Simulation summary

BiSbSeS2 [R3m] by HSE06+D3(BJ)-ATM (remark: doubtful: it includes the strain energy of another functional's geometry) → energy of mixing from BiSbS3 and BiSbSe3 in the R3m structure -13.07 meV/atom